Mn2Co4Zn2C (space group I4/mmm) was studied in r2SCAN meta-GGA, where its Mn-3d N(E_F) per eV per Mn atom equals 0.28, its Co-3d N(E_F) per eV per Co atom equals 0.80, its Zn-3d N(E_F) per eV per Zn atom equals 0.019 and its C-2p N(E_F) per eV per C atom equals 0.23.